At the r2SCAN level, GaSb (F-43m) with Sn replacing 3.12% of the Sb atoms (5.5×10²⁰ cm⁻³) (periodic dopant array, charge state q = 0, cell fixed to the undoped r2SCAN+rVV10 lattice, no SOC) (remark: not checked against measurements) shows a number of free holes per dopant atom of 1.
At the r2SCAN level, AlAs (F-43m) with Ge replacing 3.12% of the As atoms (6.8×10²⁰ cm⁻³) (periodic dopants in charge state q = 0, undoped lattice parameters from r2SCAN, w/o SOC) (remark: not checked against measurements) shows a number of free holes per dopant atom of 1.
At the HSE06 on r²SCAN geometries level, AlP (F-43m) with Zn on 3.12% of the Al sites (7.6×10²⁰ cm⁻³) (periodic array of neutral dopants, at the undoped r2SCAN lattice, no spin-orbit coupling) (remark: not checked against measurements) shows a number of free holes per dopant atom of 1 and a calculated E$_{g}$ (undoped host) of 2.285 eV.
According to HSE06 on r²SCAN geometries, GaAlAs$_{2}$ in the P-4m2 structure with 6.25% substitution of Ga by Mg (6.8×10²⁰ cm⁻³) (ordered alloy, neutral dopants in a periodic supercell, undoped r2SCAN lattice parameters, without SOC) (remark: not checked against measurements) has a number of free holes per dopant atom of 1 and a calculated E$_{g}$ (undoped host) of 1.825 eV.
According to TASK on r²SCAN+rVV10 geometries, 2H-WSe2 (P63/mmc) with P on 1% of the Se sites (3.2×10²⁰ cm⁻³) (bulk layered crystal, periodic array of neutral dopants, at the undoped r2SCAN+rVV10 lattice, no spin-orbit coupling) (remark: not checked against measurements) has a number of free holes per dopant atom of 1.
At the r2SCAN level, GaP (F-43m) with Be replacing 1.56% of the Ga atoms (3.9×10²⁰ cm⁻³) (periodic dopants in charge state q = 0, undoped lattice parameters from r2SCAN, w/o SOC) (remark: not checked against measurements) shows a number of free holes per dopant atom of 1.
At the r2SCAN level, BAs (F-43m) with 3.12% of the B atoms replaced by Cd (1.1×10²¹ cm⁻³) (periodic dopants in charge state q = 0, undoped lattice parameters from r2SCAN, w/o SOC) (remark: not checked against measurements; one dopant per cell can't show mixed charge states) shows a number of free holes per dopant atom of 1.
At the LAK on r²SCAN+rVV10 geometries level, 2H-WSe$_{2}$ (P63/mmc) with a substitutional Hf_W density of 6.7×10²⁰ cm⁻³ (4.17% of the W sublattice) (periodically doped bulk layered solid, neutral dopants, cell held at the pristine r2SCAN+rVV10 size and shape, no spin-orbit interaction) (remark: not checked against measurements; one dopant per cell can't show mixed charge states) shows a number of free holes per dopant atom of 2.